formula; symmetry; case; method; remark; result
Sn2Ni2ScLa; P-3m1, #164; -; PBEsol; -; calculated band gap 0.0 eV
IrRu2O6; P-3m1, #164; -; LDA; -; density of states within about 0.2 eV of the Fermi level 0.361 states/eV per atom
Zn3Pt7Pd; Cm, #8; -; PBEsol; -; energy of formation -0.3 eV/atom
In3Ga2P2Sb3; C2; neutral P vacancy, 30-atom cell, from the pure elements; HSE06; doubtful: it includes the strain energy of another functional's geometry; defect formation energy 2.9 eV
Pt3CaB; P-6m2, #187; neutral H interstitial, 30-atom cell; r2SCAN; -; largest shift of a host atom 0.075 Å
HfS2Cl2; C2/m; -; optB86b-vdW; doubtful: it includes the strain energy of another functional's geometry; energy of formation -1.6 eV/atom
BaCaSn2O6; Pmn21; neutral Ca-on-Ba antisite, 40-atom cell, from the pure elements; MACE-MPA-0 (machine-learned potential); -; defect formation energy -0.3 eV
MnZrGe; -; slab model of the (001) surface, about 14 Å thick (on the ordered crystal's own axes), with Ta for the outermost Zr; PBEsol+DMFT; -; "largest lasting moment of a d shell in the paramagnet 0.462 μB; largest instantaneous moment of a d shell 1.930 μB; mass enhancement of the quasiparticles 1.470"
potassium sulfhydrate (11-20); R3m, #160; 12.3 Å film; LDA; -; electron affinity 2.2 eV
SnWS2Te2; Cm, #8; -; r2SCAN+rVV10; -; mean spacing of the layers 6.423 Å
Al4GaAs3Sb2; I-4m2, #119; Sn on the Al site (site 1 of 2), 1 in 20; PBEsol; doubtful; substitution energy 1.1 eV
Ti4CSb2P; P-3m1, #164; neutral O interstitial, 32-atom cell, from the pure elements; MACE-MPA-0 (machine-learned potential); -; defect formation energy -1.1 eV